Computed values

| formula | system | theory | remark | result |
|---|---|---|---|---|
| a-SiO$_{2}$ | reaction Si-O + CH3OH → Si-OCH3 + H-O of one molecule with one Si-O bond, minimum encountered when sampling such bonds | r²SCAN on r²SCAN+rVV10 geometries | the same calculation in r2SCAN+rVV10 missed its lab check on reaction energies; a learned potential made the glass | ΔE$_{r}$ with respect to the isolated gas molecule and the empty glass host (exothermic if < 0) -0.68 eV |
| amorphous In-Ga-Zn-O (In:Ga:Zn = 4:1:1) | O atom (bonded to 3 In and 1 Zn; 2.99 Å from the defect) at interstitial H (charge -1; as H on metal; nearest metals In at 1.9 Å, In at 2.1 Å, In at 2.9 Å, In at 3.0 Å and Zn at 3.4 Å) | LAK on r²SCAN geometries | such values missed their lab check; a learned potential made the glass; usually not the lowest form at this charge | ¹⁷O NMR quadrupolar coupling parameter C_Q 2.30 MHz |